DFT results

single H₂ molecule on a suspended graphene membrane with one hydrogen-passivated pore (six atoms of one ring removed, 6 edge sites, one H per site) by r2SCAN+rVV10 -> zero-point vibrational energy (ZPVE) correction at the penetration transition state, referenced to the free gas 0.149 eV